Q: What does r2SCAN+rVV10 give for KNa2TlI4 (P2/m)?
A: The average electron effective mass is 0.58 m_0.

Q: What does r2SCAN meta-GGA give for monoclinic Ca₂O₅S (C2/m)?
A: The average electron effective mass is 0.69 m_0.